DFT results

According to optB88-vdW, Ag3 La4 Zn1 (space group P4/mmm) (under 4 GPa) has a N(E) within ~0.2 eV of EF of 1.047 states/eV per atom.
According to PBEsol, Cu1 P1 Sn1 Te1 (space group R3m) has a N(E) within ~0.2 eV of EF of 0.243 states/eV per atom, an avg. Fermi velocity vF of 4.406 10⁵ m/s, a Voigt–Reuss–Hill shear modulus of 19.62 GPa, a VRH-averaged elastic modulus E of 53.28 GPa, an elastic stiffness coefficient c11 of 86.85 GPa and an elastic stiffness coefficient c12 of 56.50 GPa.
According to optB88-vdW, Cu2 Ge1 S3 (space group Imm2) (+2.4% axial strain along [001] at fixed cross-section) has a N(E) within ~0.2 eV of EF of 0.092 states/eV per atom.
According to r2SCAN, C4 Si2 V1 W1 (space group P3m1) has a N(E) within ~0.2 eV of EF of 0.302 states/eV per atom.
At the LDA level, Ga1 Hf4 In1 O2 (space group P6̄m2) shows a N(E) within ~0.2 eV of EF of 0.643 states/eV per atom.
According to rVV10, Se2 Ta1 Te2 W1 (space group P6̄m2) has a N(E) within ~0.2 eV of EF of 0.748 states/eV per atom, a Voigt–Reuss–Hill shear modulus of 15.75 GPa, a VRH-averaged elastic modulus E of 41.64 GPa, an elastic stiffness coefficient c11 of 73.67 GPa, an elastic stiffness coefficient c12 of 42.80 GPa and an elastic stiffness coefficient c13 of 19.69 GPa.
At the PBEsol level, CuNi2AuN (space group P4/mmm) shows a N(E) within ~0.2 eV of EF of 0.519 states/eV per atom, a Voigt–Reuss–Hill shear modulus of 75.67 GPa, a VRH-averaged elastic modulus E of 203.8 GPa, an elastic stiffness coefficient c11 of 372.4 GPa, an elastic stiffness coefficient c12 of 174.7 GPa and an elastic stiffness coefficient c13 of 149.1 GPa.
According to HSE06, Ta3Sb (space group Pm-3n) has a N(E) within ~0.2 eV of EF of 0.261 states/eV per atom.
At the r2SCAN level, Ca2Os2Ge2C (space group C2/m) (+2.4% shear strain between [010] and [001]) shows a N(E) within ~0.2 eV of EF of 0.323 states/eV per atom, a strain energy of 1.783 meV per atom and a σ_shear of 1.311 GPa.
According to rVV10, AlB2-type ScB2 (space group P6/mmm) (+3% uniaxial strain along [0001], other dimensions held) has a N(E) within ~0.2 eV of EF of 0.334 states/eV per atom, an avg. Fermi velocity vF of 5.767 10⁵ m/s, a strain energy of 9.926 meV per atom and a uniaxial stress (tension positive) of 10.16 GPa.
According to r²SCAN+D3(BJ)-ATM, Hf1 Nb1 Si2 Y2 (space group P4̄m2) has a N(E) within ~0.2 eV of EF of 0.722 states/eV per atom.
According to LAK, Ta2RuAl3 (space group R-3m) has a N(E) within ~0.2 eV of EF of 0.672 states/eV per atom.
According to LDA, Cu2CdSnSeTe3 (space group Cm) (-1.5% uniaxial strain along [010]) has a N(E) within ~0.2 eV of EF of 0.061 states/eV per atom, a strain energy of 1.276 meV per atom and a uniaxial stress (tension positive) of -0.967 GPa.
At the PBEsol level, Sr (space group Im3̄m) shows a N(E) within ~0.2 eV of EF of 1.145 states/eV per atom, an avg. Fermi velocity vF of 2.921 10⁵ m/s, a Voigt–Reuss–Hill shear modulus of 7.38 GPa, a VRH-averaged elastic modulus E of 18.61 GPa, a total energy with respect to the face-centered cubic phase of 0.97 meV per atom and a Hill-averaged Poisson ratio of 0.260. When Sr (fcc, Fm-3m) is measured, the shear modulus is 6.08 GPa (298 K, annealed) and the Young's modulus is 16 GPa. When Sr (α (A1), Fm-3m) is measured, the Poisson's ratio is 0.28 (298 K).
According to OFR2, Cu1 Ir1 W1 (space group P4/nmm) has a N(E) within ~0.2 eV of EF of 0.681 states/eV per atom.
At the BLYP level, Fe2 Pd1 Pt1 (space group Cmmm) shows a N(E) within ~0.2 eV of EF of 0.752 states/eV per atom, an avg. Fermi velocity vF of 3.876 10⁵ m/s, a spin polarization near the Fermi level of -57.15 % and a largest on-site spin moment of 2.958 Bohr magnetons.
At the r2SCAN level, HfWS2Se2 (space group C2/m) shows a N(E) within ~0.2 eV of EF of 0.538 states/eV per atom.
According to HISS, C1 Cu1 La2 Ni1 (space group P4/mmm) (with the lattice vectors of La₂NiZnC) has a N(E) within ~0.2 eV of EF of 0.541 states/eV per atom, a spin polarization near the Fermi level of 21.63 % and a largest on-site spin moment of 0.378 Bohr magnetons.
At the LDA level, Ag2 Al1 Ga1 Sr1 (space group Imm2) (with the lattice vectors of SrAg₂GaSn) shows a N(E) within ~0.2 eV of EF of 0.538 states/eV per atom.
At the LDA level, bcc Ta shows a N(E) within ~0.2 eV of EF of 1.314 states/eV per atom, an avg. Fermi velocity vF of 6.217 10⁵ m/s, a direction-averaged Drude plasma frequency of 9.443 eV and a direction-averaged ρλ of 3.976 10⁻¹⁶ Ω m². Measurements on Ta (Im-3m) find a plasma energy of 6.2 eV.
According to LDA, BaPt4Mg (space group F-43m) has a N(E) within ~0.2 eV of EF of 0.784 states/eV per atom.
At the LDA level, Co1 Ge1 Ir1 Mn1 (space group F4̄3m) (under 6 GPa) shows a N(E) within ~0.2 eV of EF of 0.487 states/eV per atom, an avg. Fermi velocity vF of 3.515 10⁵ m/s, a spin polarization near the Fermi level of 5.70 % and a largest on-site spin moment of 3.165 Bohr magnetons.
According to MS-B86bl, Ag2 Be1 Sn1 Te4 (space group I4̄2m) (under +0.75% shear between [100] and [001]) has a N(E) within ~0.2 eV of EF of 0.143 states/eV per atom.
At the SCAN+rVV10 level, Co1 P1 Ti2 (space group Amm2) shows a N(E) within ~0.2 eV of EF of 1.097 states/eV per atom and an avg. Fermi velocity vF of 2.087 10⁵ m/s.
At the HSE12 level, Ca2 Pt2 Sn1 (space group Immm) shows a N(E) within ~0.2 eV of EF of 0.367 states/eV per atom.
According to HSE06, C1 La2 (space group P3̄m1) (with the lattice vectors of Y₂C) has a N(E) within ~0.2 eV of EF of 0.300 states/eV per atom and an avg. Fermi velocity vF of 3.309 10⁵ m/s.
At the AM05 level, Ge1 Nb2 Si1 Ta2 (space group P4mm) shows a N(E) within ~0.2 eV of EF of 0.493 states/eV per atom.
According to GAM, Hf2Zr2CN3 (space group Cmmm) has a N(E) within ~0.2 eV of EF of 0.265 states/eV per atom.
According to r²SCAN+rVV10, S2 Ta1 (space group R3̄m) (under biaxial strain of -1.6% in the (0001) plane) has a N(E) within ~0.2 eV of EF of 0.456 states/eV per atom, an avg. Fermi velocity vF of 5.659 10⁵ m/s, a strain energy of 6.930 meV per atom and a mean biaxial stress (tension positive) of -3.540 GPa.
According to optB86b-vdW, Ge1 Sn1 (space group P6̄m2) has a N(E) within ~0.2 eV of EF of 0.051 states/eV per atom.
At the HISS level, Ag1 Ti3 (space group Pm3̄n) (under biaxial strain of -3% in the (001) plane) shows a N(E) within ~0.2 eV of EF of 0.626 states/eV per atom, a strain energy of 21.72 meV per atom and a mean biaxial stress (tension positive) of -8.159 GPa.
At the HISS+SOC level, rock salt HfN (-1.2% strain applied along the [111] axis) shows a N(E) within ~0.2 eV of EF of 0.244 states/eV per atom, an avg. Fermi velocity vF of 12.89 10⁵ m/s, a strain energy of 1.860 meV per atom and a uniaxial stress (tension positive) of -4.454 GPa.